Calculated properties

| Formula | System | Theory | Remark | Reaction energy from the separated reactants to the adsorbed products [eV] |
|---|---|---|---|---|
| clean Mo(110) surface | reaction SiH3(NiPr2) → SiH2(NiPr2)* + H* (SiH3(NiPr2) = (diisopropylamino)silane) at a full inhibitor layer of butanethiol (bound by BuSH → C4H9S* + ½ H2; 5.9 per nm²), less one molecule per cell,, 1.54 nm² of surface per supercell | rev-vdW-DF2//r2SCAN+rVV10 | not checked against measurements; other bonds change too | -0.26 |